DFT results

Crystal & Symmetry & Case & Theory & Remark & Result \\
\hline
CsKMg2Sb2 & P4mm & neutral Cs self-interstitial, 24-atom cell, μi = μi(pure element) & PBEsol+D3 & - & formation energy 1.74 eV \\
(010)-oriented Ca3Si4Zn2 surface & C2/m & t_film = 6.1 Å & HSE12s & doubtful: the cell's symmetry or starting geometry may have kept it from a lower structure & work function Φ 3.77 eV \\
CuSc3 & Immm & - & HSE06 & - & calculated electronic band gap 0.00 eV \\
Cd2Mg3Te6Zn & P-4m2 & Bi-for-Te substitution (site 2 of 3), on 1 of 24 sublattice sites & DSH & doubtful & calculated largest gap near EF 1.144 eV; net spin magnetization integrated over the cell 1 Bohr magnetons; max. atomic spin moment ms 0.311 Bohr magnetons \\
Ag2PdSn & P-6m2 & - & PBEsol & without LO-TO splitting & highest phonon wavenumber at q = 0 (without LO–TO splitting) 192 cm^-1 \\
Al2AuCo2IrMn2 & P-4m2 & - & TASK & - & calculated electronic band gap 0.00 eV \\
CuScSe2SnTe & Cmcm & Ga-for-Sn substitution, on 1 of 6 sublattice sites & PBEsol & - & density of states within about 0.4 eV of the Fermi energy 0.185 states/eV per atom \\
TaMoN & P4/nmm & Mg substituting for Mo, 1 in 8 & PBEsol & - & energy of substitution 1.87 eV \\